| Formula | Symmetry | System | Theory | Result |
|---|---|---|---|---|
| intermetallic Sr₂CaZn₃Sn₄ | #115 | - | AM05 | near-Fermi-level density of states (DOS, window half-width ≈ 0.4 eV) 0.289 states/eV per atom |
| FrAsH(0 1 0) surface | #12 | slab thickness = 8.6 Å | HSEsol | calculated minimum direct band gap 0.253 eV |
| intermetallic LaY₂Cu₂Al₇ | #12 | neutral La antisite on the Cu site (LaCu), 36-site supercell, all Δμ = 0 relative to the elemental phases | r2SCAN meta-GGA | formation energy 3.30 eV |
| intermetallic Cu₉ZnGa₂ | #123 | - | DFT (PBEsol) | near-Fermi-level density of states (DOS, window half-width ≈ 0.4 eV) 0.290 states/eV per atom |
| intermetallic Fe₂PdNi₆ | - | thin film exposing the (001) face, ca. 7 Å thick, in the ordered crystal's own setting, outermost Ni sites occupied by Mn | PBEsol+DMFT | largest persistent d-electron local moment in the paramagnet 4.013 Bohr magnetons; largest unscreened (instantaneous) d-shell local moment 4.084 Bohr magnetons |
| brownmillerite Ca₂Al₂O₅ | - | Nb substituting for Ca (NbCa), 1/8 substitution | DFT (PBEsol) | total spin moment per cell 3 Bohr magnetons |
| barium copper cadmium sulfide (Ba₂Cu₂Cd₂S₅) | #12 | Ag substituting for Cu (AgCu), 1/6 substitution | PET-OMat-S (machine-learned potential) | substitutional energy 0.14 eV |
| V6PtGa | Pm-3 | neutral Pt vacancy, 32-atom cell | WC | near-Fermi-level density of states (DOS, window half-width ≈ 0.4 eV) 1.298 states/eV per atom |